Computed values

Nb3W5 in Im-3m | DFT-PBEsol | compression modulus: 270 GPa
HfZr2Ru3Fe3Si3 in Imm2 | MACE-MPA-0 (machine-learned potential) | compression modulus: 200 GPa
ordered Sr0.5Ca0.5N2 in C2 | DFT-HSE06 | compression modulus: 58 GPa
Nb4Pt in R-3m | DFT-PBEsol | compression modulus: 208 GPa
TiZrSn2Bi2 in P4mm | PET-MAD-S 1.6 (machine-learned potential) | compression modulus: 83 GPa
La2IrRh in Fm-3m | PET-OMat-S (machine-learned potential) | compression modulus: 90 GPa
CsLaTe2 in P6_3/mmc | PET-MAD-S 1.6 (machine-learned potential) | compression modulus: 24 GPa
HfNbN2 in Pmm2 | DFT-PBEsol | compression modulus: 291 GPa
Ti2TaSn in Cmcm | MACE-MPA-0 (machine-learned potential) | compression modulus: 144 GPa
CdHg4S2Se3 in R3m | DFT-PBEsol | compression modulus: 55 GPa
Pb3CdSe2Te2 in R3m | PET-MAD-S 1.6 (machine-learned potential) | compression modulus: 44 GPa
NaSr2RbCl6 in R3 | PET-OMAD-S (machine-learned potential) | compression modulus: 21 GPa
Cu3WAs2 in P-4m2 | DFT-HSE06 | compression modulus: 135 GPa
Li2MgHgSb2 in P-4m2 | SOGGA | compression modulus: 42 GPa
SrCa2Al in P4/mmm | PET-OMat-S (machine-learned potential) | compression modulus: 21 GPa
Al5P4As in I-4m2 | DFT-PBEsol | compression modulus: 84 GPa
Zn3SiGe2P6 in C2 | DFT-PBEsol | compression modulus: 87 GPa
In3PSb2 in P3m1 | PET-MAD-S 1.6 (machine-learned potential) | compression modulus: 48 GPa
SrMgAl4 in P6/mmm | rVV10 | compression modulus: 45 GPa
Pb4HgTeSe4 in I4/m | GFN1-xTB (tight binding) | compression modulus: 82 GPa
MoPtZn in P4mm | PET-OMAD-S (machine-learned potential) | compression modulus: 188 GPa
Ag2SnS2Te in Cmc2_1 | SevenNet-0+D3(BJ) (machine-learned potential) | compression modulus: 51 GPa
SrMg2InGe in I4mm | PET-OMAD-S (machine-learned potential) | compression modulus: 41 GPa
NaRhCl6 in R-3 | SevenNet-0 (machine-learned potential) (remark: doubtful: it relaxed to a cell whose proportions differ from the given one's by over 8%) | compression modulus: 14 GPa
AgTlTe in P-6m2 | DFT-PBEsol | compression modulus: 36 GPa
HfPdZn4 in P6/mmm | DFT-PBEsol | compression modulus: 134 GPa
theta-aluminum oxide | PET-OMAD-S (machine-learned potential) | compression modulus: 186 GPa; vs observed: Al2O3 (phase not stated): bulk modulus 254.4 GPa (298 K, crystalline)
Sc3Co6Cd2In in C2/m | DFT-PBEsol | compression modulus: 142 GPa
Mg2PtO4 in Cmmm | DFT-PBEsol | compression modulus: 115 GPa
Na2SnH6 in Fm-3m | DFT-PBEsol | compression modulus: 19 GPa
CuIn4P4Se in R3m | MACE-MPA-0 (machine-learned potential) | compression modulus: 57 GPa
LaRuNiP2 in I-4m2 | DFT-PBEsol | compression modulus: 123 GPa